r2SCAN gives neutral interstitial Sb in InGa7PSb7 (#8) (32 atoms per supercell) a largest atomic shift in the host crystal of 1.860 angstrom.

r2SCAN+D3(BJ) gives a neutral interstitial N atom in Sb8Te3 (#12) (33 atoms per supercell) a largest atomic shift in the host crystal of 0.719 angstrom.

r2SCAN gives a neutral interstitial Cu atom in RaB2PbO6 (#148) (30 atoms per supercell) a largest atomic shift in the host crystal of 0.898 angstrom.

r2SCAN predicts that a neutral Pd interstitial in PdNi3Se6 (R3) (30-atom cell) has a largest atomic shift in the host crystal of 0.201 angstrom.